Crystal; Space group; System; Theory; Remark; E_f [eV/atom]
hexagonal O1 Sc3; P6₃22, no. 182; -; PBEsol; -; -1.53
hexagonal Ce1 F1 O1; P6₃/mmc, no. 194; -; PBEsol; -; -3.21
CaAgAs2; P4/nmm; -; vdW-DF-cx; -; -0.51
tetragonal Hf1 Pd6 Ti1; P4/mmm, no. 123; -; HSE06; doubtful: it includes the strain energy of another functional's geometry; -0.90
monoclinic C3 Mo2 Y2; C2/m, no. 12; -; PBEsol; -; -0.43
hexagonal Ga2 Ru1 Sc3 Zn3; P6̄2m, no. 189; -; PET-OMat-S (machine-learned potential); -; -0.44
orthorhombic C1 Pb1 Ta3; Cmcm, no. 63; -; r2SCAN; -; -0.15
monoclinic As1 Cd1 P1; C2, no. 5; -; PET-OMat-S (machine-learned potential); -; -0.07
tetragonal Au1 Cu2 In2; I4mm, no. 107; -; rMS-RPBEl; doubtful: it includes the strain energy of another functional's geometry; 0.01
monoclinic Cr2 Pd3 Pt5; Pm, no. 6; ferromagnetically ordered; OFR2; -; -0.13
triclinic Ag2 Bi1 F8 Sr1; P1̄, no. 2; -; SevenNet-l3i5 (machine-learned potential); -; -2.28
tetragonal Al6 Sr1; P4/mmm, no. 123; -; PET-OMat-S (machine-learned potential); -; -0.06